DFT results

Calculations on RaPtSi (P213) with r²SCAN yield a shear modulus of 32 GPa and a Young's modulus of 85 GPa.

Calculations on K4Nb12O19 (I4/mmm) with r²SCAN yield a shear modulus of 78 GPa and a Young's modulus of 199 GPa.

Calculations on Zr3AsS4 (R-3m) with r²SCAN yield a shear modulus of 20 GPa and a Young's modulus of 50 GPa.

Calculations on Bi12Te17 (C2/m) with r2SCAN+rVV10 yield a shear modulus of 9 GPa and a Young's modulus of 22 GPa.

Calculations on Rb2Au (P42/mnm) with r²SCAN yield a shear modulus of 2 GPa and a Young's modulus of 6 GPa.

With r2SCAN+rVV10, we obtain for Li2MgCl4 (Fd-3m) a shear modulus of 15 GPa and a Young's modulus of 39 GPa.

Calculations on Ta2NbHg (P4/nmm) with r²SCAN yield a shear modulus of 43 GPa and a Young's modulus of 118 GPa.

With r2SCAN+rVV10, we obtain for IrN4F2 (I41/a) a shear modulus of 9 GPa and a Young's modulus of 23 GPa.

With r²SCAN, we obtain for AcAl4 (P-6m2) a shear modulus of 48 GPa and a Young's modulus of 115 GPa.

Calculations on Tl2Mg12Cd4InAlSe18 (P1) with r²SCAN yield a shear modulus of 17 GPa and a Young's modulus of 46 GPa.

Calculations on Ca3CdTa4O14 (R-3m) with r²SCAN yield a shear modulus of 105 GPa and a Young's modulus of 260 GPa.

With r2SCAN+rVV10, we obtain for Ga2VO4(AsO4) (P3221) a shear modulus of 19 GPa and a Young's modulus of 47 GPa.

With r2SCAN+rVV10, we obtain for titanium dioxide (Pmmn) a shear modulus of 60 GPa and a Young's modulus of 145 GPa. Experimentally, TiO2 (rutile, P42/mnm) has a shear modulus of 111 GPa. Experimentally, TiO2 (tetragonal) has a Young's modulus of 283 GPa.

With r²SCAN, we obtain for Rh2ZnGe (Fm-3m) a shear modulus of 66 GPa and a Young's modulus of 180 GPa.

With r²SCAN, we obtain for LiHg2InS4 (I-4) a shear modulus of 16 GPa and a Young's modulus of 44 GPa.

Calculations on La4RhSn4 (C2/m) with r²SCAN yield a shear modulus of 27 GPa and a Young's modulus of 72 GPa.

Calculations on NdCoSi (P4/nmm) with r2SCAN+rVV10 yield a shear modulus of 44 GPa and a Young's modulus of 110 GPa.

With r²SCAN, we obtain for Tl3Ta24S16 (P-1) a shear modulus of 38 GPa and a Young's modulus of 97 GPa.

With r²SCAN, we obtain for PtSnGe (P21/c) a shear modulus of 35 GPa and a Young's modulus of 95 GPa.

Calculations on TcSn15Ge31Si16S (P1) with r²SCAN yield a shear modulus of 44 GPa and a Young's modulus of 108 GPa.

With r2SCAN+U, we obtain for VSiO4 (Cmcm) a shear modulus of 86 GPa and a Young's modulus of 209 GPa.

With r²SCAN, we obtain for KHf2BTe2 (P-3m1) a shear modulus of 40 GPa and a Young's modulus of 100 GPa.

With r²SCAN, we obtain for Co3Ga3Ge (R-3m) a shear modulus of 77 GPa and a Young's modulus of 200 GPa.

With r²SCAN, we obtain for Ca3Y2Ge5 (Cmcm) a shear modulus of 48 GPa and a Young's modulus of 114 GPa.

Calculations on Mg7Fe2O9 (Fm-3m) with r2SCAN+U yield a shear modulus of 111 GPa and a Young's modulus of 273 GPa.

With r²SCAN, we obtain for Os2Al2Si (I4mm) a shear modulus of 160 GPa and a Young's modulus of 393 GPa.

Calculations on Mg5Cr7O16 (C2221) with r²SCAN yield a shear modulus of 78 GPa and a Young's modulus of 205 GPa.

Calculations on Zn3Ga4Al3Ge3N13 (P21) with r²SCAN yield a shear modulus of 113 GPa and a Young's modulus of 283 GPa.

Calculations on Rb2HfF6 (P-3m1) with r²SCAN yield a shear modulus of 15 GPa and a Young's modulus of 38 GPa.

With r²SCAN, we obtain for Ti2Nb3Al2Si2 (Pnma) a shear modulus of 89 GPa and a Young's modulus of 225 GPa.

With r2SCAN+rVV10, we obtain for CsCu2VS4 (Ama2) a shear modulus of 10 GPa and a Young's modulus of 26 GPa.

Calculations on Ca2C3 (I-43d) with r²SCAN yield a shear modulus of 40 GPa and a Young's modulus of 101 GPa.